Calculated properties

* manganese nickel silicide Mn$_{3}$Ni$_{2}$Si (No. 227): DFT (r2SCAN) 3d-projected local density of states at the Fermi level per eV per manganese atom 0.44, 3d-projected local density of states at the Fermi level per eV per nickel atom 0.45, 3p-projected local density of states at the Fermi level per eV per silicon atom 0.36
* Ca2 Ge1 Ir4 Si3 (No. 115): DFT (r2SCAN) E$_{form}$ -0.9 eV/atom
* SrPtIn intermetallic (No. 189): DFT (r2SCAN) imaginary part of the interband dielectric function at 0.5 eV 74, imaginary part of the interband dielectric function at 0.75 eV 51, imaginary part of the interband dielectric function at 1 eV 28, imaginary part of the interband dielectric function at 1.25 eV 19, imaginary part of the interband dielectric function at 1.5 eV 19, imaginary part of the interband dielectric function at 2 eV 14
* Ag1 I4 La1 O12 (No. 9): r2SCAN+rVV10 occupation n_5p per I atom 2.2, band center ε_5p − E$_{VBM}$ of occupied I states -5.85 eV, occupation n_2p per O atom 4.8, band center ε_2p − E$_{VBM}$ of occupied O states -3.16 eV